| Formula | Space group | Theory | Vickers hardness HV from an empirical formula [GPa] | Polycrystalline longitudinal elastic wave velocity vl [km/s] | Transverse elastic wave velocity in the polycrystal [km/s] | θD from the mean sound velocity [K] |
|---|---|---|---|---|---|---|
| ordered Sn0.875Si0.125 | P-43m, No. 215 | DFT (PBEsol) | 3.660 | 3.784 | 2.111 | 218.6 |